Formula  Case  Theory  Remark  Intensity-weighted ⟨ν̃_harm⟩ [cm-1]  Harmonic band position after H → D exchange [cm-1]
amorphous SiO2 with 4.1 OH per nm²  band of the Mo-Cl stretch of Cl bonded to Mo (mixed with the Mo-O stretch of OH bonded to Mo and Si; 2 modes per cell) at the reacting site before the step O-H* + O-MoCl4* → (O)2MoCl3* + HCl (earlier: MoCl5 binds at O-H and loses Cl as HCl), 1.5 nm² cell  r2SCAN+rVV10  such values missed their lab check in r2SCAN+rVV10; one small patch, and a learned potential made the glass; less sure, as it couples to atoms that were held  424  418